DFT results

According to PBEsol, InGeSb (space group Cm, monoclinic) (same cell size and shape as InSnSb) has a density of states within about 0.4 eV of the Fermi level of 0.497 states/eV per atom.
According to LDA, RhSn2 (space group Cmce, orthorhombic) (+2% isotropic strain within the (010) plane) has a density of states within about 0.4 eV of the Fermi level of 0.395 states/eV per atom.
According to r2SCAN, Ti4Mn2Ir4NiPtAl4 (space group I-42m, tetragonal) has a density of states within about 0.4 eV of the Fermi level of 0.298 states/eV per atom.
At the LAK level, MnFe5Al6 (space group P4/mmm, tetragonal) (shear strain of +3.38% between the [110] and [001] directions) shows a density of states within about 0.4 eV of the Fermi level of 0.698 states/eV per atom, a spin polarisation near the Fermi level of -54.62 % and a largest spin moment on one atom of 3.198 μB.
According to r2SCAN, Fe5Pt6Ni (space group Cmmm) has a density of states within about 0.4 eV of the Fermi level of 0.607 states/eV per atom, a spin polarisation near the Fermi level of -56.12 % and a largest spin moment on one atom of 3.396 μB.
At the vdW-DF-cx level, Au8AgSn2 (space group C2/m, monoclinic) (uniaxially strained by -1% along [100]) shows a density of states within about 0.4 eV of the Fermi level of 0.292 states/eV per atom.
According to LDA, USb2 (space group P4/nmm, tetragonal) has a density of states within about 0.4 eV of the Fermi level of 2.221 states/eV per atom and a largest spin moment on one atom of 1.666 μB. Experiment gives USb2 (P4/nmm) an ordered moment of 1.9 μB (ZrSiS type, for U).
According to r2SCAN, FePt6Au (space group I4/mmm, tetragonal) has a density of states within about 0.4 eV of the Fermi level of 0.985 states/eV per atom and a largest spin moment on one atom of 3.539 μB.
At the rev-vdW-DF2 level, Pt5SSe4Te5 (space group P3m1, trigonal) (under biaxial strain of +1% in the (0001) plane, other dimensions fixed) shows a density of states within about 0.4 eV of the Fermi level of 0.386 states/eV per atom, an energy relative to the unstrained cell of 2.890 meV/atom and a mean in-plane stress, positive in tension of 2.088 GPa.
At the LDA level, Y6RuO12 (space group R-3, rhombohedral) shows a density of states within about 0.4 eV of the Fermi level of 0.249 states/eV per atom, a spin polarisation near the Fermi level of 76.54 % and a largest spin moment on one atom of 0.994 μB.
According to vdW-DF-C09, SrPt2Zn3 (space group C2/m, monoclinic) has a density of states within about 0.4 eV of the Fermi level of 0.354 states/eV per atom.
At the r2SCAN level, La2Al (space group Pnma, orthorhombic) shows a density of states within about 0.4 eV of the Fermi level of 0.910 states/eV per atom.
At the r2SCAN level, Y2NiPdAs2 (space group Pmc21, orthorhombic) (uniaxially strained by +0.8% along [010]) shows a density of states within about 0.4 eV of the Fermi level of 0.355 states/eV per atom, an energy relative to the unstrained cell of 0.458 meV/atom and a uniaxial stress, positive in tension of 1.009 GPa.
At the HSE06 level, Ag7AuCd2Sb (space group Cm, monoclinic) shows a density of states within about 0.4 eV of the Fermi level of 0.231 states/eV per atom.
According to rMS-RPBEl, NbSn4S6Se4 (space group P3m1) (+3.6% shear strain between [11-20] and [1-100]) has a density of states within about 0.4 eV of the Fermi level of 0.172 states/eV per atom.
According to SCAN, Pb4Si3 (space group R3m, rhombohedral) (same cell size and shape as Sn4Si3) has a density of states within about 0.4 eV of the Fermi level of 0.197 states/eV per atom.
At the HISS level, Co4Au (space group I4/m, tetragonal) (non-spin-polarized) shows a density of states within about 0.4 eV of the Fermi level of 0.592 states/eV per atom.
At the PBEsol level, W2Ru6SiGe3 (space group I4mm, tetragonal) shows a density of states within about 0.4 eV of the Fermi level of 0.487 states/eV per atom.
At the HSE06 level, Hf2CoIn (space group P4/mmm, tetragonal) (antiferromagnetic order between adjacent (001) planes) shows a density of states within about 0.4 eV of the Fermi level of 0.530 states/eV per atom and a largest spin moment on one atom of 1.651 μB.
At the r2SCAN level, Pb2TeSe (space group Ima2, orthorhombic) (same cell size and shape as In2TeSe) shows a density of states within about 0.4 eV of the Fermi level of 0.286 states/eV per atom.
According to PBEsol, RuCo2Ni2Si10 (space group R3m, rhombohedral) has a density of states within about 0.4 eV of the Fermi level of 0.282 states/eV per atom.
At the r2SCAN level, HfMnRhFe (space group P4222, tetragonal) shows a density of states within about 0.4 eV of the Fermi level of 0.811 states/eV per atom, a spin polarisation near the Fermi level of 16.31 % and a largest spin moment on one atom of 3.603 μB.
At the PBEsol level, Ta3Nb2CrC6 (space group P3m1, trigonal) (uniaxially strained by -1.5% along [1-100]) shows a density of states within about 0.4 eV of the Fermi level of 0.403 states/eV per atom, a spin polarisation near the Fermi level of 16.21 %, a largest spin moment on one atom of 1.606 μB, an energy relative to the unstrained cell of 3.675 meV/atom and a uniaxial stress, positive in tension of -7.279 GPa.
According to LDA, TaNbS2Te2 (space group P3m1, trigonal) has a density of states within about 0.4 eV of the Fermi level of 0.744 states/eV per atom.
At the r2SCAN level, TiPdGe (space group Pnma, orthorhombic) shows a density of states within about 0.4 eV of the Fermi level of 0.414 states/eV per atom.
According to rMS-RPBEl, SrAuAl (space group Pnma, orthorhombic) has a density of states within about 0.4 eV of the Fermi level of 0.462 states/eV per atom.
At the PBEsol level, Hf3CdHg2Ga6 (space group C2/m, monoclinic) (external pressure of 9 GPa) shows a density of states within about 0.4 eV of the Fermi level of 0.298 states/eV per atom.
At the r2SCAN level, Ti2Ru4Ni2Al3Si (space group I4mm, tetragonal) shows a density of states within about 0.4 eV of the Fermi level of 0.323 states/eV per atom.
According to PBEsol+SOC, KPtAu3C6N6 (space group P312, trigonal) (remark: doubtful: a missing or small moment may come from starting with too little spin, or none) has a density of states within about 0.4 eV of the Fermi level of 0.331 states/eV per atom.
According to BEEF-vdW, MnB4 (space group Immm, orthorhombic) (parallel magnetic moments) has a density of states within about 0.4 eV of the Fermi level of 0.162 states/eV per atom, a spin polarisation near the Fermi level of -11.20 % and a largest spin moment on one atom of 0.579 μB.
At the PBEsol level, Hf6C2B (space group P-31c, trigonal) shows a density of states within about 0.4 eV of the Fermi level of 0.735 states/eV per atom and an energy relative to the P-31m order with 67% unlike pairs of 1.567 meV/atom.
According to HSE06, C14 TiCr2 (space group P63/mmc, hexagonal) (-1% isotropic strain within the (0001) plane) has a density of states within about 0.4 eV of the Fermi level of 0.441 states/eV per atom, an energy relative to the unstrained cell of 2.919 meV/atom and a mean in-plane stress, positive in tension of -3.575 GPa.